DFT results

| crystal | space group | system | method | result | measured |
|---|---|---|---|---|---|
| tetragonal CuO | #131 | under biaxial strain of -1.5% in the (001) plane | DFT-PBE | lattice constant a 2.908 Å; cell parameter along the c axis 5.217 Å; calculated density 5.987 g/cm3; average nearest-neighbor distance 1.953 Å; shortest bond length from Cu to its first coordination sphere 1.953 Å; maximum first-shell Cu–neighbour separation r_max 1.953 Å | unstrained CuO (tenorite, C2/c): density = 6.4 g/cm³ |
| SnGeO4 | - | isolated sheet, uniaxially strained by -1.6% along a shortest lattice vector | DFT-PBEsol | lattice constant a 2.983 Å; lattice constant b 5.283 Å; average nearest-neighbor distance 1.962 Å; thickness between the outermost atoms 2.018 Å; shortest bond length from Sn to its first coordination sphere 2.056 Å; maximum first-shell Sn–neighbour separation r_max 2.097 Å | - |
| orthorhombic Au4In7Sb | #38 | uniaxial strain ∥ [010]: +3% | DFT-PBEsol | lattice constant a 4.605 Å; lattice constant b 9.605 Å; cell parameter along the c axis 12.94 Å; calculated density 9.938 g/cm3; average nearest-neighbor distance 2.827 Å; shortest bond length from Sb to its first coordination sphere 2.841 Å | - |
| tetragonal TaTiC2 | #123 | 5 GPa | DFT-PBEsol | lattice constant a 3.085 Å; cell parameter along the c axis 4.338 Å; calculated density 10.17 g/cm3; average nearest-neighbor distance 2.169 Å | - |
| Cs2LiInCl6 | P4/mmm | -1.6% biaxial strain in the (001) plane | DFT-PBEsol | lattice constant a 5.058 Å; cell parameter along the c axis 10.72 Å; calculated density 3.635 g/cm3; average nearest-neighbor distance 2.671 Å; shortest bond length from In to its first coordination sphere 2.420 Å; maximum first-shell In–neighbour separation r_max 2.529 Å | - |
| rhombohedral HfTi3C3N | #160 | under biaxial strain of -0.5% in the (0001) plane | DFT-PBEsol | lattice constant a 3.075 Å; cell parameter along the c axis 30.11 Å; calculated density 7.522 g/cm3; average nearest-neighbor distance 2.155 Å; shortest bond length from Hf to its first coordination sphere 2.203 Å; maximum first-shell Hf–neighbour separation r_max 2.232 Å | - |
| orthorhombic SmFe6Ge6 | #63 | - | DFT-PBE | lattice constant a 8.206 Å; lattice constant b 17.78 Å; cell parameter along the c axis 5.134 Å | - |
| trigonal Lu2Ge2O5 | #164 | - | DFT-PBE | lattice constant a 3.402 Å; calculated density 6.973 g/cm3; average nearest-neighbor distance 2.272 Å; shortest bond length from Ge to its first coordination sphere 2.399 Å; maximum first-shell Ge–neighbour separation r_max 2.425 Å | - |